Computed values

| Crystal | Symmetry | System | Theory | Spin polarization around the Fermi energy [%] | Maximum atom-resolved spin moment [μB] |
|---|---|---|---|---|---|
| tetragonal Ni₃Pt₂Co₃ | P4̄m2 | with +0.8% equibiaxial strain applied parallel to (001) | LDA | -42.85 | 1.630 |